BiSb<sub>3</sub>SeTe<sub>5</sub>, neutral Bi<sub>Te</sub> (site 3 of 5) in a sheet, 20-atom host supercell, chemical potentials taken from the elemental phases; GGA-PBEsol; energy of formation: 1.26 eV
Sr<sub>8</sub>AsP<sub>5</sub> [I-4, #82]; rev-vdW-DF2 (remark: doubtful: it includes the strain energy of another functional's geometry); E<sub>f</sub>: -1.11 eV/atom
Sn<sub>4</sub>GeSi<sub>9</sub> [Cm, #8], neutral Vac<sub>Sn</sub> (site 2 of 4), 42-atom supercell; HSE06; electronic density of states near the Fermi level (within about 0.4 eV): 0.142 states/eV per atom
Pb<sub>2</sub>CdS<sub>3</sub> [Immm, #71]; GGA-PBEsol (remark: without LO-TO splitting); ω<sub>max</sub>(Γ): 235 cm-1
Pt<sub>2</sub>Cu<sub>4</sub>Al<sub>9</sub> [R3, #146], Pb<sub>Pt</sub> (site 2 of 2), on 1 of 4 sublattice sites; r²SCAN; electronic density of states near the Fermi level (within about 0.4 eV): 0.262 states/eV per atom
Zr<sub>6</sub>PtSb<sub>2</sub> [P31m, #157], In<sub>Sb</sub>, on 1 of 12 sublattice sites; r²SCAN+SOC; electronic density of states near the Fermi level (within about 0.4 eV): 0.704 states/eV per atom
BaWN3 [P1], C substituting for N (site 5 of 6), 1 in 18; GGA-PBEsol; total magnetization of the cell: 1 μB; largest single-site spin moment (m<sub>max</sub>): 0.135 μB
InAl<sub>2</sub>P<sub>2</sub>As, thin film exposing the (100) face, film thickness ~8 Å, plane indexed on the ordered lattice, N replacing the outermost As atoms; GGA-PBEsol; electron affinity χ: 4.78 eV